Formula & Symmetry & System & Theory & Calculated band gap [eV] \\
\hline
Pt$_{3}$Cu$_{4}$(001) surface & #139 & thickness t = 12.1 Å & HSEsol & 0.00 \\